First-principles data

compound & case & method & remark & Co 2p3/2 core-level binding energy (CLBE, Fermi-level reference, aligned to one measured peak) [eV] \\
\hline
pristine cobalt (0001) substrate & surface Co atom (bonded to 9 Co, and to Zr of the adsorbate; 0.2 Å below the adsorbate-free surface's top heavy atom) beside intact adsorbed ZrCl4, adsorbed at an areal density of 1.19/nm² & PBEsol ΔSCF on r2SCAN+rVV10 geometries & its lab check passed, but had no case like this; its calibration, in a metal, may not carry over; about the mean of a spin-split line & 778.42 \\